Computed values

wurtzite GaN, Al_Ga–Ca_Ga complex, charge 0, spin 1/2, about C1 symmetry, nucleus: Ga with 4 N at 1.93 to 1.96 Å, 1.96 Å from the atom with the most spin by r2SCAN on HSE06 geometries (remark: the isotropic part lacks core polarization; in a test radical the isotropic part was over 25% off the all-electron value) -> isotropic ⁶⁹Ga hyperfine coupling a -89.0 MHz, axial ⁶⁹Ga hyperfine coupling b (A∥ = a + 2b) 2.14 MHz